Computed values

| formula | symmetry | case | functional | remark | equilibrium activation energy of diffusion by Pd vacancies, from its most stable site (Pd-rich) [eV] | equilibrium activation energy of diffusion by Pd vacancies, from its most stable site (Si-rich) [eV] |
|---|---|---|---|---|---|---|
| Pd2Si | P-62m | Al impurity, rich limits set by the pure elements or spontaneous vacancies, ignoring other compounds | r²SCAN | this method missed its lab check | 5.56 | 1.65 |